With r2SCAN+rVV10, we obtain for the (331) surface of gamma-CuI in F-43m a surface energy of 0.30 J/m2.
Calculations on CaGeWO6 (310) in Pna2_1, no. 33 with r2SCAN (remark: may be polar) yield a surface energy of 1.53 J/m2.
Calculations on K3SbO4 (010) in P-1, no. 2 with r2SCAN+rVV10 yield a surface energy of 0.59 J/m2.
With r2SCAN, we obtain for the (211) surface of Ba4P2S in I-42d (remark: perhaps lowered by a distortion) a surface energy of 0.56 J/m2.
Calculations on InAl4N5 (120) in I-4, no. 82 with r2SCAN yield a surface energy of 2.27 J/m2.
Calculations on Zn4O3S (102) in I-42m, no. 121 with r2SCAN yield a surface energy of 0.79 J/m2.
With r2SCAN, we obtain for Li2BiSbO6 (111) in P2/c, no. 13 a surface energy of 1.14 J/m2.
Calculations on Ti2WAl (111) in Fm-3m, no. 225 with r2SCAN yield a surface energy of 2.53 J/m2.